compound	space group	case	method	remark	result
rocksalt TiN	-	Au_Ti center	DFT (PBEsol)	not checked against measurements	lowest principal value of the elastic dipole (positive if it expands the crystal) 13.9 eV; middle principal value of the elastic dipole (positive if it expands the crystal) 13.9 eV; highest principal value of the elastic dipole (positive if it expands the crystal) 14.8 eV
RuSi	Pm-3m	randomly placed Ru vacancies, 2.8 per 100 lattice sites, or 6% of the Ru sites, atoms at rest, averaged over directions	LDA + Kubo-Greenwood on PBEsol geometries	not checked against measurements; the extrapolation to zero broadening is over 20% unsure	residual resistivity 14.3 μΩ cm; residual resistivity per defect concentration 5.1 μΩ cm per % of sites
α-cristobalite SiO2(101) with 4.9 single silanols per nm²	-	reaction O-AlMe2* + N2H4 → O-AlMe(NHNH2)* + CH4 (co-reactant's ligand exchange; following O-H* + AlMe3 → O-AlMe2* + CH4; the grafted Al is bonded to one O and one OH of the surface), 1.63 nm² cell	r2SCAN+rVV10	this method missed its lab check on barriers	activation barrier (from the adsorbed state) 0.82 eV; transition-state energy (relative to the separated reactants) -0.29 eV; reverse barrier (from the adsorbed products) 0.45 eV
complexation of aqueous WO2(OH)2(H2O)2 by C4H6O6 to form WO(C4H4O6)(OH)2(H2O) plus 2 H2O	-	ligand, in any protonation state: L-tartrate	r2SCAN-D4/SMD//B3LYP-D4 with 12 explicit outer waters	not checked against measurements, and ωB97M-V/SMD's mean absolute error on binding constants is 1.8 log units	log10 of the equilibrium constant at 25 °C 3.3
gaseous Ta(NtBu)(OH)3	-	name: (tert-butylimido)trihydroxotantalum	PBE0-D3(BJ)//ωB97X-D3(BJ)	not checked against measurements; the ion is at best metastable	adiabatic electron affinity -0.35 eV; anion vertical detachment energy 1.04 eV
gas-phase bond fission of RuF2(NH2) yielding RuF(NH2) + F	-	-	ωB97M-V//ωB97X-D3(BJ)	not checked against measurements; a ground state's spin is unsure	bond dissociation energy at 0 K 3.98 eV
*SiI3N(CH3)2 → *SiI2N(CH3)2 + *I on t-MoSi2(112) (tetragonal phase, Si-terminated)	-	-	r2SCAN+rVV10//rev-vdW-DF2	not checked against measurements	reaction energy (each species adsorbed separately) -1.80 eV
V	Im-3m	H_i migration, highest saddle point along the three-dimensional migration path, H with 5 V in its first coordination shell	r2SCAN meta-GGA	run without spin, though r2SCAN would give the crystal moments	shortest H-V distance 1.72 Å; distance of H from the nearest ideal V site 1.54 Å; length of H's hop 1.06 Å
unsupported 5-cation-layer Hf0.5Zr0.5O2 (101) slab cleaved from the tetragonal P42/nmc phase	-	Miller indices referred to a 3.6 × 3.6 × 5.2 Å cell, alternating Hf and Zr planes, 6 H2O adsorbed per 45 Å² cell on each surface	r2SCAN on r2SCAN+rVV10 geometries	not checked against measurements	energy relative to the bulk monoclinic (P21/c) phase and free H2O at 0 K -116.7 meV per cation; energy of the crystal that it was cut from relative to the bulk monoclinic (P21/c) phase 114.1 meV per cation
P in fcc Ir (at the Σ3 (112)[1-10] STGB)	-	interstitial occupancy, solute areal density of 5.52×10¹⁴ cm⁻²	LAK + Landauer transport	the same calculation in r2SCAN missed its lab check on pure metals' clean boundaries; the solute changed the boundary's structure; may not be converged	specific resistance added to the clean boundary's 0.124 fΩ m²; specific resistance 0.727 fΩ m²; mean electron reflection probability 58.8 %; Landauer conductance per area 0.8092 ×10¹⁵ S/m²
InGaZnO4 (amorphous, low density, 5.53 g/cm³)	-	O atom (bonded to 2 In and 1 Ga; 2.78 Å from the defect) at an O vacancy (charge +2; the missing O was bonded to 2 In and 2 Ga; nearest metals In at 2.3 Å, Ga at 2.5 Å, In at 2.6 Å, Ga at 3.0 Å and Ga at 3.3 Å)	HSE06 on r2SCAN geometries	such values missed their lab check; a learned potential made the glass	quadrupole coupling C_Q of ¹⁷O 5.91 MHz
isolated Cu atom on pristine Pnma-NiSi(010) (b < a, c)	-	-	RPBE	the same calculation in r2SCAN+rVV10 missed its lab check on barriers; the adatom is metastable, as it's lower once it enters or rearranges the surface; the thin slab distorts; the surface is metastable, as it has a lower form	hopping diffusion barrier in the easiest direction 0.391 eV; hopping diffusion barrier in the second easiest direction 1.097 eV
a-Ga2O3	-	O atom (bonded to 3 Ga; 3.06 Å from the defect) at interstitial H (charge -1; as a hydroxyl; nearest metals Ga at 2.4 Å, Ga at 2.6 Å, Ga at 2.7 Å, Ga at 2.8 Å and Ga at 2.9 Å)	HSE06 on r2SCAN geometries	such values missed their lab check; a learned potential made the glass; metals trap two of the electrons, and in HSE06 such forms are almost never as stable as charge +1; includes a lasting rearrangement of the glass	quadrupole coupling C_Q of ¹⁷O 6.26 MHz
TiSi2	Fddd	C54 phase, b < a < c, (001)[110] shear, all other stress components relaxed	RPBE	-	true shear stress (at 1.4% shear strain) 1.08 GPa; true shear stress (at 3.5% shear strain) 2.70 GPa; true shear stress (at 7% shear strain) 5.47 GPa; true shear stress (at 10.5% shear strain) 8.23 GPa; true shear stress (at 14% shear strain) 10.8 GPa; true shear stress (at 17.5% shear strain) 12.9 GPa
gas-phase reaction BCl2(NH2) → BCl(NH2) + Cl	-	-	a collision-limit estimate on ωB97M-V//PBE0-D3(BJ)	not checked against measurements	log10 of an upper bound on the high-pressure rate constant in s⁻¹ (200 °C) -39.3; log10 of an upper bound on the high-pressure rate constant in s⁻¹ (300 °C) -29.4; log10 of an upper bound on the high-pressure rate constant in s⁻¹ (400 °C) -22.5
the reaction AlH3* + ScCl3* → AlH3Cl* + ScCl2* on Al/Sc-terminated Al3Sc(111)	-	-	harmonic transition-state theory on r2SCAN+rVV10//rev-vdW-DF2	the same calculation in rev-vdW-DF2 missed its lab check on barriers; the saddle is only one stage's, and another may be higher; DFT didn't follow the whole path	log10 of the forward rate constant in s⁻¹ (200 °C, per site at unit coverages) 1.2; log10 of the forward rate constant in s⁻¹ (300 °C, per site at unit coverages) 3.4; log10 of the forward rate constant in s⁻¹ (400 °C, per site at unit coverages) 5.0
polar orthorhombic (Pca21) HfO2 with Pb on 6.25% of the cation sites and compensating vacancies on 3.12% of the O sites	-	relaxed lattice parameters and positions (zero stress), one Hf30Pb2O62 SQS, no configurational averaging	DFT (PBEsol)	not checked against measurements	mean optical permittivity 5.30
V_O filled by one H in amorphous In-Ga-O, In:Ga = 3:1	-	mean over 7 sites with 3 In and 1 Ga nearby	HSE06 hybrid DFT	a learned potential made the glass; not checked against measurements	reaction energy per H of filling the vacancy from H2 gas (negative if favourable) (charge 0 when empty and +1 when filled, Fermi level at the conduction band minimum) -0.51 eV; reaction energy per H of filling the vacancy from H2 gas (negative if favourable) (charge +2 when empty and +1 when filled, Fermi level at the conduction band minimum) 0.00 eV
bare ruthenium(0001)	-	reaction Hf(MeCp)2Me(OMe) → Hf(MeCp)2(OMe)* + Me* (Hf(MeCp)2Me(OMe) = methoxo(methyl)bis(methylcyclopentadienyl)hafnium) at a full inhibitor layer of butanal (bound by butanal → C4H7O* + ½ H2; 3.8 per nm²), lateral cell area 1.57 nm², under 10 Pa of gas	transition-state theory on optB88-vdW//r2SCAN+rVV10	not checked against measurements; a product has no bond to the surface, and might desorb; the product can fall back, so it assumes a further step that takes 1 s; with estimated vibrations	log10 of the net rate per site in s⁻¹, ignoring competing reactions (150 °C) -15.0; log10 of the net rate per site in s⁻¹, ignoring competing reactions (250 °C) -15.5; log10 of the net rate per site in s⁻¹, ignoring competing reactions (350 °C) -15.8
dissociative electron attachment to gas-phase AsCl yielding Cl⁻ and As	-	-	r2SCAN-D4//ωB97X-D3(BJ)	not checked against measurements	thermochemical threshold energy at 0 K -0.28 eV
aqueous cleavage of the Si-O bond of Si(CH2Cl)(OH)2-OSiH3 (a cluster model of a low-k film or a silane's monolayer) by HF	-	with 3 extra explicit water molecules and 1 M etchant, via an associative route	ωB97M-V/C-PCM//B3LYP-D4	this method missed its lab check	Gibbs energy of the reactant complex relative to the separated reactants (25 °C) 24.0 kJ/mol; Gibbs energy of the first transition state relative to the separated reactants (Si-F forms and 2 H transfers, 25 °C) 66.6 kJ/mol; Gibbs energy of the first intermediate relative to the separated reactants (adduct, 25 °C) 58.0 kJ/mol; Gibbs energy of the second intermediate relative to the separated reactants (adduct, 25 °C) 43.0 kJ/mol; Gibbs energy of the product complex relative to the separated reactants (25 °C) 12.9 kJ/mol
wurtzite GaN containing 8.33 at.% gadolinium relative to total cations	-	(0001) thin film under 0% biaxial strain, one quasirandom Ga44Gd4N48 supercell	DFT (PBEsol)	not checked against measurements	longitudinal sound speed along c at open circuit 7.15 km/s
the second intermediate in the aqueous cleavage of the Si-Si bond of SiF2-Si on an edge of a ten-atom cage cut from silicon and capped with H, as on a (100) face (a cluster model of silicon) by OH⁻	-	3 further explicit waters, etchant at 1 mol/L, associative path; at this point: with the bond broken and a new group on the center	B3LYP-D4/C-PCM	-	Si-Si distance (bond to the leaving group) 3.907 Å; Si-O distance (new bond) 1.619 Å; angle between the new bond and the bond to the leaving group 81 degrees
4H-SiC(0001) covered with H	-	reaction NH3(g) + H* → NH2* + H2(g) (exchange with a surface group; the two bonds swap partners) at a surface Si atom, periodic surface cell, 0.98 nm²	transition-state theory on ωB97M-V//r2SCAN+rVV10 with a CCSD(T) cluster correction	not checked against measurements	log10 of the rate of crossing the barrier in s⁻¹ (from the gas at 1 Torr, per free site, 1100 °C) -3.7; log10 of the rate of crossing the barrier in s⁻¹ (from the gas at 1 Torr, per free site, 1350 °C) -2.7; log10 of the rate of crossing the barrier in s⁻¹ (from the gas at 1 Torr, per free site, 1600 °C) -1.9
amorphous Si3N4, surface groups: 4.3 NH2/nm² + 4.3 NH/nm²	-	reaction RuCpEt(CO)2 → Ru(C5H5)Et(CO)* + CO (RuCpEt(CO)2 = dicarbonyl(cyclopentadienyl)(ethyl)ruthenium), lateral cell area 1.16 nm², under 10 Pa of gas	transition-state theory on HSE06-D3(BJ)//r2SCAN+rVV10	r2SCAN+rVV10 missed its lab check on sticking probabilities; an approximate top, which may be no true saddle; its edge-sharing tetrahedra may be unusually reactive; one patch of a glass that a learned potential made; the slab has a lower form; with estimated vibrations	log10 of the rate constant of the reaction from the adsorbed state in s⁻¹ (250 °C) -7.9
aqueous half-reaction [Mn(OH)(H2O)5]²⁺ + e⁻ ⇌ [Mn(OH)(H2O)5]⁺	-	-	PBE0-D3(BJ)/SMD//B3LYP-D4 with no outer waters and a literature proton hydration energy	the same calculation in ωB97M-V/SMD missed its lab check; the method's mean absolute error on like measurements is 0.38 V	standard reduction potential vs SHE 1.06 V
non-bridging O bonded to one Hf near the a-HfO2/1L WS2 interface	-	at a depth of 2.0 Å in amorphous HfO2 from interface 1	HSE06+D3(BJ)	one site in one model; a metastable level; this method missed its lab check; includes rebonding	mass-weighted displacement ΔQ between the charge states (+1/0) 9.5 amu^½ Å
native copper oxide modeled as Cu2O(100) with 5.6 bridging OH nm⁻²	-	reaction Mo(C6H6)2 → C12H11Mo* + H* (by C-H scission), lateral cell area 1.43 nm², under 10 Pa of gas	transition-state theory on r2SCAN+rVV10	this method missed its lab check on sticking probabilities; a by-product's leaving isn't counted; a lower path may exist; a structure isn't fully relaxed; the product can fall back, so it assumes a further step that takes 1 s	log10 of the net rate per site in s⁻¹, ignoring competing reactions (150 °C) -6.8; log10 of the net rate per site in s⁻¹, ignoring competing reactions (250 °C) -5.4; log10 of the net rate per site in s⁻¹, ignoring competing reactions (350 °C) -4.6; log10 of the net rate per site in s⁻¹, ignoring competing reactions (450 °C) -5.2
S–Mn pair (neutral atoms, isolated)	-	spin treatment: unrestricted, state: lowest found	scalar-relativistic LDA	unlike r2SCAN's	net number of unpaired spins (1 Å apart) 1; net number of unpaired spins (1.1 Å apart) 3; net number of unpaired spins (1.2 Å apart) 1; net number of unpaired spins (1.3 Å apart) 1
Se–I pair (neutral atoms, isolated)	-	lowest electronic state obtained, classical binary collision, repulsive part of the potential only, energy in the centre-of-mass frame	scalar-relativistic Hartree-Fock	not checked against measurements	momentum-transfer cross section (at 100 eV) 5.28 Å²; momentum-transfer cross section (at 300 eV) 3.24 Å²; momentum-transfer cross section (at 1000 eV) 1.78 Å²; momentum-transfer cross section (at 3000 eV) 0.926 Å²
monoclinic HfO2	-	N_O-H_i pair, charge -1, spin 1/2, on the O site with 3 Hf at a mean 2.08 Å, about C1 symmetry, nucleus: Hf with 7 O at 2.02 to 2.26 Å, 3.31 Å from the atom with the most spin	DD-PBE0 on HSE06 geometries	hardly checked against measurements for such a metal; this charge is never the stable one; the orbital term is left out, and may be large; the isotropic part lacks core polarization	isotropic ¹⁷⁷Hf hyperfine coupling a -6.71 MHz; axial ¹⁷⁷Hf hyperfine coupling b (A∥ = a + 2b) 2.16 MHz
elementary step RuO(OH)(ads) + H(ads) → RuO(ads) + H2O(ads) on the Al-terminated (100) surface of RuAl	-	-	rev-vdW-DF2	this method puts whole depositions too far uphill	reaction energy (each species adsorbed separately) 1.01 eV